Simulation summary

| Formula | Symmetry | Case | Method | Remark | Highest stable charge [e] |
|---|---|---|---|---|---|
| zinc-blende BP | F-43m | Pt on B's site | DD-RSH-CAM | a charge may not be stable | 2 |